DFT results

Crystal	Space group	System	Functional	Remark	Result
HfZrO4	Pc	Au on Hf's site, net spin 0 μB at charge +1 and 1 μB at charge 0	HSE06 hybrid DFT	such values missed their lab check	PL FWHM (0 K, electron capture, initial charge +1) 0.58 eV
cubic boron arsenide	-	Ge_B center, μ_tot(q = +1) = 0 μB, μ_tot(q = 0) = 1 μB	HSE06 hybrid DFT	such values missed their lab check	FWHM at 0 K of the luminescence from hole capture by a centre of charge 0 0.07 eV
rutile SnO2	P42/mnm	Hg on Sn's site, net spin 2 μB at charge 0 and 1 μB at charge -1	HISS	such values missed their lab check	PL FWHM (0 K, electron capture, initial charge 0) 0.48 eV; FWHM at 0 K of the luminescence from hole capture by a centre of charge -1 0.49 eV
monoclinic zirconia	P21/c	As_Zr center, μ_tot(q = 0) = 1 μB, μ_tot(q = -1) = 0 μB	r2SCAN meta-GGA	one charge is never the lowest (negative U); such values missed their lab check	PL FWHM (0 K, electron capture, initial charge 0) 0.57 eV
β-gallium oxide	C2/m	S_O center, O site with 3 Ga ligands, mean bond length 1.91 Å, net spin moment 1 μB when the charge is +3 and 0 μB when it is +2	HISS	one charge is never the lowest (negative U); such values missed their lab check	PL FWHM (0 K, electron capture, initial charge +3) 0.55 eV
tetragonal strontium titanate	I4/mcm	Ag_Ti center, μ_tot(q = 0) = 1 μB, μ_tot(q = -1) = 2 μB	r2SCAN meta-GGA	one charge is never the lowest (negative U); depends on the cell's size; may include a distortion of the host itself; such values missed their lab check	PL FWHM (0 K, electron capture, initial charge 0) 0.55 eV
wurtzite GaN	P63mc	O on N's site next to a vacancy of Ga, net spin 2 μB at charge 0 and 1 μB at charge -1	HISS	the spin is unsure; such values missed their lab check	PL FWHM (0 K, electron capture, initial charge 0) 0.45 eV; FWHM at 0 K of the luminescence from hole capture by a centre of charge -1 0.43 eV
α-alumina	-	As_Al center, μ_tot(q = +2) = 0 μB, μ_tot(q = +1) = 1 μB	DD-r2SCAN	one charge is never the lowest (negative U); such values missed their lab check	PL FWHM (0 K, electron capture, initial charge +2) 1.00 eV; FWHM at 0 K of the luminescence from hole capture by a centre of charge +1 0.90 eV
monoclinic HfO2	P21/c	Y on Hf's site next to a vacancy of O, on the O site with 3 Hf neighbours at a mean 2.08 Å, net spin 1 μB at charge 0 and 0 μB at charge -1	HSE06 hybrid DFT	the host also self-traps holes; such values missed their lab check	FWHM at 0 K of the luminescence from hole capture by a centre of charge -1 0.48 eV
aluminum nitride (AlN)	-	Cl_N center, μ_tot(q = 0) = 0 μB, μ_tot(q = -1) = 1 μB	HSE06 hybrid DFT	such values missed their lab check	FWHM at 0 K of the luminescence from hole capture by a centre of charge -1 0.53 eV
anatase TiO2	I41/amd	Mg on Ti's site, net spin 1 μB at charge +1 and 0 μB at charge 0	HISS	the same atoms are lower as another defect; such values missed their lab check	PL FWHM (0 K, electron capture, initial charge +1) 0.66 eV
β-silicon nitride	-	Si_N–H_i pair, N site in a shell of 3 Si, mean radius 1.74 Å, charge states +2 and +1 with net moments of 0 μB and 1 μB respectively, the +2 state being metastable	HISS	one charge is never the lowest (negative U); the pair isn't bound at some charges; such values missed their lab check	PL FWHM (0 K, electron capture, initial charge +2) 0.68 eV
4H-silicon carbide	-	P_C–C_i pair, at the h site of C, total magnetic moment 1 μ_B for q = 0 and 0 μ_B for q = -1	r2SCAN meta-GGA	such values missed their lab check	FWHM at 0 K of the luminescence from hole capture by a centre of charge -1 0.40 eV
zinc-blende CdTe	F-43m	Os on Cd's site, net spin 1 μB at charge +1 and 2 μB at charge 0	DD-r2SCAN	the spin is unsure; such values missed their lab check	PL FWHM (0 K, electron capture, initial charge +1) 0.09 eV; FWHM at 0 K of the luminescence from hole capture by a centre of charge 0 0.10 eV
cubic diamond (carbon)	-	Al_C–Va_C pair, μ_tot(q = -1) = 2 μB, μ_tot(q = -2) = 1 μB	HISS	such values missed their lab check	PL FWHM (0 K, electron capture, initial charge -1) 0.34 eV; FWHM at 0 K of the luminescence from hole capture by a centre of charge -2 0.16 eV
α-quartz silica	P3221	P_Si–O_i pair, total magnetic moment 1 μB for q = 0 and 0 μB for q = -1, metastable configuration at q = -1	HSE06 hybrid DFT	such values missed their lab check	PL FWHM (0 K, electron capture, initial charge 0) 0.69 eV; FWHM at 0 K of the luminescence from hole capture by a centre of charge -1 0.66 eV
hexagonal lanthanum oxide	P-3m1	Co_La center, μ_tot(q = +2) = 6 μB, μ_tot(q = +1) = 5 μB	DD-r2SCAN	the same atoms are lower as another defect; the spin is unsure; such values missed their lab check	PL FWHM (0 K, electron capture, initial charge +2) 0.47 eV
gallium phosphide (GaP)	-	substitutional vanadium impurity at the Ga site, μ_tot(q = 0) = 2 μB, μ_tot(q = -1) = 3 μB	HISS	such values missed their lab check	PL FWHM (0 K, electron capture, initial charge 0) 0.16 eV; FWHM at 0 K of the luminescence from hole capture by a centre of charge -1 0.17 eV
c-boron nitride	-	H_i center, total magnetic moment 1 μB for q = 0 and 0 μB for q = -1, metastable configuration at q = 0	DD-r2SCAN	such values missed their lab check	PL FWHM (0 K, electron capture, initial charge 0) 0.56 eV; FWHM at 0 K of the luminescence from hole capture by a centre of charge -1 0.84 eV
bixbyite indium oxide	-	Ga_In–Va_In pair, on In bonded to 6 O at 2.19 Å on average and In bonded to 6 O at 2.19 Å on average, magnetization 2 μB per cell at charge +1 and 1 μB per cell at charge 0	DD-r2SCAN	the same atoms are lower as another defect; such values missed their lab check	PL FWHM (0 K, electron capture, initial charge +1) 0.49 eV
silicon (Si)	-	Ga_Si–Ni_i pair, μ_tot(q = 0) = 1 μB, μ_tot(q = -1) = 0 μB	HSE06 hybrid DFT	such values missed their lab check	PL FWHM (0 K, electron capture, initial charge 0) 0.09 eV; FWHM at 0 K of the luminescence from hole capture by a centre of charge -1 0.09 eV
sinoite (disilicon dinitride oxide)	-	Ti_Si center, μ_tot(q = 0) = 0 μB, μ_tot(q = -1) = 1 μB	HSE06 hybrid DFT	such values missed their lab check	PL FWHM (0 K, electron capture, initial charge 0) 0.59 eV; FWHM at 0 K of the luminescence from hole capture by a centre of charge -1 0.60 eV
cubic Y2O3	Ia-3	vacancy of Y, on the Y site with 6 O neighbours at a mean 2.28 Å, net spin 3 μB at charge +2 and 2 μB at charge +1	HISS	the spin is unsure; such values missed their lab check	PL FWHM (0 K, electron capture, initial charge +2) 0.58 eV
rhombohedral lanthanum aluminate	R-3c	Cu_Al center, μ_tot(q = -1) = 1 μB, μ_tot(q = -2) = 0 μB	HISS	such values missed their lab check	FWHM at 0 K of the luminescence from hole capture by a centre of charge -2 0.56 eV
gallium arsenide (GaAs)	-	Ga_As center, μ_tot(q = 0) = 0 μB, μ_tot(q = -1) = 1 μB	HISS	the spin is unsure; such values missed their lab check	PL FWHM (0 K, electron capture, initial charge 0) 0.24 eV; FWHM at 0 K of the luminescence from hole capture by a centre of charge -1 0.12 eV
magnesium oxide (MgO)	-	H_i center, μ_tot(q = 0) = 1 μB, μ_tot(q = -1) = 0 μB	HISS	one charge is never the lowest (negative U); such values missed their lab check	FWHM at 0 K of the luminescence from hole capture by a centre of charge -1 0.83 eV
rutile GeO2	P42/mnm	Hg on Ge's site, net spin 2 μB at charge 0 and 1 μB at charge -1	DD-r2SCAN	such values missed their lab check	PL FWHM (0 K, electron capture, initial charge 0) 0.62 eV; FWHM at 0 K of the luminescence from hole capture by a centre of charge -1 0.58 eV
zinc oxide (ZnO)	-	P_O center, μ_tot(q = +6) = 1 μB, μ_tot(q = +5) = 0 μB	DD-r2SCAN	it has rearranged away from the named sites; the same atoms are lower as another defect; an unsure charge correction; such values missed their lab check	PL FWHM (0 K, electron capture, initial charge +6) 0.33 eV
germanium (Ge)	-	Va_Ge–O_i pair, μ_tot(q = 0) = 0 μB, μ_tot(q = -1) = 1 μB	r2SCAN meta-GGA	depends on the cell's size; such values missed their lab check	PL FWHM (0 K, electron capture, initial charge 0) 0.07 eV; FWHM at 0 K of the luminescence from hole capture by a centre of charge -1 0.05 eV
hafnium silicate (HfSiO4)	I41/amd	Cu_Hf center, μ_tot(q = -2) = 1 μB, μ_tot(q = -3) = 0 μB	r2SCAN meta-GGA	such values missed their lab check	PL FWHM (0 K, electron capture, initial charge -2) 0.51 eV; FWHM at 0 K of the luminescence from hole capture by a centre of charge -3 0.52 eV
zinc blende Si0.5Ge0.5	-	Cu_Si center, ordered-alloy cell, N↑ − N↓ equivalent to 1 μB with defect charge -2 and 0 μB with defect charge -3	HSE06 hybrid DFT	such values missed their lab check	FWHM at 0 K of the luminescence from hole capture by a centre of charge -3 0.09 eV